shorted thin-film capacitor of wurtzite-structured Zn0.67Mg0.33O(0001) with V-terminated VN(111) as top and bottom electrodes, 8 cation planes thick, ordered alloy (minority cations in zigzag chains), epitaxially strained rock-salt VN, single polar domain, cation planes indexed along the polarization direction | r2SCAN+rVV10 (remark: not checked against measurements; an electrode reconstructed; an interface reacted) | cation ⟨q_Bader⟩ in cation layer 7: 1.03 e | cation ⟨q_Bader⟩ in cation layer 8: 0.51 e
(0001)-oriented wurtzite-type Ga0.67Sc0.33N between Re(0001) electrodes at zero bias, film 8 cation planes thick, ordered alloy, zigzag chains of the rarer cation, hcp Re coherently strained to the film, one domain, plane 1 next to the interface the polarization points away from | r2SCAN+rVV10 (remark: not checked against measurements; an interface reacted) | cation ⟨q_Bader⟩ in cation layer 7: 1.69 e | cation ⟨q_Bader⟩ in cation layer 8: 1.41 e